Computed values

We ran GGA-PBEsol on Bi substituting for Pb (site 2 of 3) in Pb6STe5 (P-3m1) (1 in 24) (remark: doubtful) and found that its ΔE_sub is 0.66 eV.
We ran DFT-LDA on a (100)-oriented surface of tetragonal SrRuIrSi₂ (I4̄m2) (10.4 Å film) and found that its near-Fermi-level density of states (DOS, window half-width ≈ 0.2 eV) is 0.541 states/eV per atom.
When an antimony dopant on a palladium site in trigonal PdTe₂ (P3̄m1) (1 in 9) is calculated with rMS-RPBEl (remark: doubtful: it includes the strain energy of another functional's geometry), the ΔE_sub is 1.39 eV.
When tetragonal Nb₄VGe₃ (I4/mcm) is calculated with GGA-PBEsol, the incompressibility is 197 GPa.
We ran GGA-PBEsol on monoclinic CaMgCo₃O₈ (Cm) and found that its heat of formation is -1.65 eV/atom.
We ran GGA-PBEsol on an antimony dopant on a tellurium site in tetragonal AgInTe₂ (I4̄2d) (1 in 16) (remark: doubtful) and found that its M_tot per cell is 0.418 Bohr magnetons and its largest atomic spin magnetic moment is 0.071 Bohr magnetons.
When a neutral vanadium-on-germanium antisite defect in orthorhombic VW₄Ge₂Si₈ (Fmm2) (45-atom cell) is calculated with r²SCAN+SOC, the near-Fermi-level density of states (DOS, window half-width ≈ 0.4 eV) is 0.228 states/eV per atom.
We ran HSE on orthorhombic Cd₃ZnS₂Se₂ (Cmm2) and found that its calculated largest gap near EF is 1.865 eV and its calculated energy gap between occupied and unoccupied states is 1.865 eV.
We ran r²SCAN+D3(BJ) on a two-dimensional crystal of monoclinic ZrTiS₂Se₂ (P2/m) (1 layer) and found that its heat of formation is -1.46 eV/atom.
We ran optB88-vdW on the (001) surface of Cs2PdH2 (Pnnm) (16.3 Å film) and found that its calculated Eg (direct) is 1.574 eV.
We ran PET-OMat-S (machine-learned potential) on L12 CrNi₃ and found that its volume per atom is 11.1 A^3/atom.
We ran HSEsol on a neutral N interstitial in MgRhSi2 (Cmcm) (32-atom cell) and found that its near-Fermi-level density of states (DOS, window half-width ≈ 0.4 eV) is 0.207 states/eV per atom.
We ran r²SCAN+rVV10 on a neutral gallium-on-platinum antisite defect in monoclinic Rh₆PtGa (C2/m) (32-atom cell, from the pure elements) (remark: doubtful: it includes the strain energy of another functional's geometry) and found that its E_f is -1.39 eV.
When Cs2SnCl4I2 (I4/mmm) is calculated with GGA-PBEsol, the volume per atom is 34.9 A^3/atom.
When a neutral bismuth-on-magnesium antisite defect (site 5 of 5) in tetragonal Mg₁₂In₃Bi (P4/mmm) (32-atom cell) is calculated with DFT-LDA (remark: doubtful), the near-Fermi-level density of states (DOS, window half-width ≈ 0.4 eV) is 0.367 states/eV per atom.
When triclinic Mg₇ReP₄N₁₂ (P1) (far pair) is calculated with PBEsol0 (remark: doubtful: it includes the strain energy of another functional's geometry), the defect pairing energy (negative when pairing is favourable) is 0.006 eV.
We ran r²SCAN on a neutral nitrogen monovacancy (site 2 of 5) in trigonal InAl₅N₅As (P3m1) (36-atom cell) and found that its mean radial shift ⟨Δr⟩ of the defect's first neighbours (negative if inward) is 0.010 Å and its maximum host-atom displacement Δr_max is 0.108 Å.
When a sodium dopant on a hafnium site (site 2 of 2) in rhombohedral Hf₂Zr₂WC₅ (R3m) (1 in 6) is calculated with PET-OMat-S (machine-learned potential), the ΔE_sub is 6.66 eV.
We ran r²SCAN+D3(BJ)-ATM on the (001) surface of SrSeO4 (Cmcm) (11.3 Å film) and found that its surface energy is 0.44 J m-2.
We ran HSE on a cesium dopant on a rubidium site in orthorhombic RbBaBr₃ (Pmmn) (1 in 6) and found that its calculated largest gap near EF is 5.310 eV and its calculated energy gap between occupied and unoccupied states is 5.310 eV.
We ran r²SCAN on a (010)-oriented surface of monoclinic Cu₂HgSiS₃Se (Cm) (11.6 Å film) and found that its valence band maximum below the vacuum level is 5.69 eV.
We ran GGA-PBEsol on a (0001)-oriented surface of hexagonal Pt₃Sn (P6₃/mmc) (4.6 Å film) and found that its surface energy is 1.31 J m-2.
When a zinc dopant on a niobium site (site 3 of 3) in orthorhombic Nb₅Si₃ (Fmmm) (1 in 20) is calculated with r²SCAN+SOC (remark: doubtful: it includes the strain energy of another functional's geometry), the ΔE_sub is 2.19 eV.
We ran HSE on a cadmium dopant on a gallium site in monoclinic Ti₃Zn₂Ga (C2/m) (1 in 6) and found that its near-Fermi-level density of states (DOS, window half-width ≈ 0.4 eV) is 0.661 states/eV per atom.